LAK run on MgCdSTe in P3m1, trigonal, Ag-for-Cd substitution, under +1% of biaxial strain in the (0001) plane (on the ordered crystal's own axes), 25% Ag (remark: doubtful: the moment doesn't fit the electron count, so bands are partly filled on this k-mesh) finished: calculated largest eigenvalue gap in the neighborhood of the Fermi level = 1.554 eV, calculated HOMO-LUMO gap = 0.000 eV
DFT-PBE run on Mg2Zn3O5 in C2/m, monoclinic finished: unit-cell edge length a = 9.611 Å, lattice parameter b = 4.296 Å, cell length c = 6.798 Å
rSCAN run on In2AlAs2Sb in Imm2, orthorhombic finished: calculated band gap = 0.41 eV
DFT-PBEsol run on LiCoO2 in P4/mmm finished: near-Fermi-level density of states (DOS, window half-width ≈ 0.4 eV) = 0.685 states/eV per atom, spin polarisation in the vicinity of the Fermi level = -53.71 %, largest local magnetic moment (spin contribution) = 1.932 Bohr magnetons
DFT-PBE run on Fe3Co2Ni in Cmmm, orthorhombic, (100) surface, 3.8 Å film finished: magnetic moment per atom = 2.16 μB per atom
HSE06@PBE run on rhombohedral CsGeCl3 in R3m, rhombohedral, (11-20) surface, 3.9 Å film finished: EA = 1.97 eV
WC run on LiCoF4 in P21/c, monoclinic, (010) surface, 7.2 Å film (remark: not the ground state) finished: ionization potential = 7.44 eV
PET-OMat-S (machine-learned potential) run on GeSi2N4 in Pm, monoclinic, Al-for-Ge substitution (site 1 of 2), 1 in 4 finished: substitution energy E_sub = -1.61 eV
DFT-PBE run on matlockite PbFCl, under -1.5% of biaxial strain in the (001) plane finished: unit-cell edge length a = 4.081 Å, cell length c = 7.558 Å; vs experimental value: unstrained PbFCl (matlockite, P4/nmm): a = 4.106, c = 7.23 Å
rev-vdW-DF2 run on rhombohedral GeSe, two-dimensional structure, 3 layers finished: cleavage energy Ecl = 0.89 J/m^2
PBEsol+U run on ZnHgTe2 in R3m, rhombohedral, (11-20) surface, 11.3 Å film finished: ionization potential = 5.15 eV
MACE-MPA-0 (machine-learned potential) run on RuCoGeSi in P21, monoclinic finished: modulus of rigidity (Hill average) = 102.7 GPa, modulus of elasticity (Hill average) = 260.7 GPa